OsMo2Ti8 (C2/m) | r²SCAN | modulus of rigidity 60 GPa | elastic modulus 160 GPa
Zr6Co16Ge7 (Fm-3m) | r²SCAN | modulus of rigidity 102 GPa | elastic modulus 256 GPa
rock-salt NbC | PBEsol | modulus of rigidity 217 GPa | elastic modulus 532 GPa; vs observed: shear modulus 188 GPa (B1, 300 K), Young's modulus 580 GPa
CoLaGe (P4/nmm) | r²SCAN | modulus of rigidity 36 GPa | elastic modulus 90 GPa
Al2BaSe4 (Cccm) | r²SCAN | modulus of rigidity 18 GPa | elastic modulus 45 GPa
L10 CdPd | r²SCAN | modulus of rigidity 46 GPa | elastic modulus 124 GPa
Nb15In16PtO48 (R3) | r2SCAN+rVV10 | modulus of rigidity 22 GPa | elastic modulus 56 GPa
Sn4In2NiY2 (Cmmm) | r2SCAN+rVV10 | modulus of rigidity 43 GPa | elastic modulus 107 GPa
ZnRh4Sc3 (R-3m) | r²SCAN | modulus of rigidity 65 GPa | elastic modulus 172 GPa
Sc16MnCu32Ga15 (Im-3m) | r²SCAN | modulus of rigidity 45 GPa | elastic modulus 119 GPa
RbNi2In9 (P6/mmm) | r2SCAN+rVV10 | modulus of rigidity 27 GPa | elastic modulus 70 GPa
CrAg20Au15 (Pmm2) | r²SCAN | modulus of rigidity 31 GPa | elastic modulus 85 GPa
rutile FeF2 | r2SCAN+U | modulus of rigidity 34 GPa | elastic modulus 93 GPa
CuSn2 (Fm-3m) | r2SCAN+rVV10 | modulus of rigidity 13 GPa | elastic modulus 37 GPa
Co2B (I4/mcm) | r²SCAN | modulus of rigidity 134 GPa | elastic modulus 346 GPa
Zr3YN4 (C2/m) | r²SCAN | modulus of rigidity 158 GPa | elastic modulus 388 GPa
NiNdGe (Pnma) | r²SCAN | modulus of rigidity 45 GPa | elastic modulus 114 GPa
Zn3FeSn4P16O48 (P2) | r²SCAN | modulus of rigidity 25 GPa | elastic modulus 55 GPa
FeZrP (Pnma) | PBEsol | modulus of rigidity 131 GPa | elastic modulus 328 GPa
Al4IrCaSi2 (P4/mmm) | r²SCAN | modulus of rigidity 59 GPa | elastic modulus 148 GPa
alpha-TaBiO4 | r²SCAN | modulus of rigidity 49 GPa | elastic modulus 126 GPa
HgZn2Te3 (Cc) | r2SCAN+rVV10 | modulus of rigidity 21 GPa | elastic modulus 54 GPa
NiBaO2 (Cmcm) | r2SCAN+U | modulus of rigidity 31 GPa | elastic modulus 83 GPa
Ga2CoFe5 (Pbam) | r²SCAN | modulus of rigidity 71 GPa | elastic modulus 185 GPa